Calculated properties

P2Se6TbTl (P21, no. 4) was studied in r2SCAN+rVV10 and r2SCAN, where its largest longitudinal e equals 0.16 C/m², its largest longitudinal d equals 3.9 pC/N, its largest shear d equals 6.7 pC/N, its size of hydrostatic d equals 2.5 pC/N, its largest longitudinal g equals 36.6 mV m/N and its largest thickness coupling k2 equals 0.4 %.

Within r2SCAN+rVV10 and r2SCAN, Ga4Sb3As (I-42m) is found to have a largest longitudinal e of 0.27 C/m², a largest longitudinal d of 2.9 pC/N, a largest shear d of 5.0 pC/N, a size of hydrostatic d of 0.0 pC/N, a largest longitudinal g of 20.3 mV m/N and a largest thickness coupling k2 of 0.4 %.

CdCu2Se3SiTe (Cm, no. 8) was studied in r2SCAN, where its largest longitudinal e equals 0.16 C/m², its largest longitudinal d equals 2.5 pC/N, its largest shear d equals 4.4 pC/N, its size of hydrostatic d equals 0.5 pC/N, its largest longitudinal g equals 24.5 mV m/N and its largest thickness coupling k2 equals 0.2 %.

Within r2SCAN+rVV10 and HSE06, Mg2MnSe3 (Imm2, no. 44) is found to have a largest longitudinal e of 0.24 C/m², a largest longitudinal d of 5.2 pC/N, a largest shear d of 9.2 pC/N, a size of hydrostatic d of 0.1 pC/N, a largest longitudinal g of 81.2 mV m/N and a largest thickness coupling k2 of 1.1 %.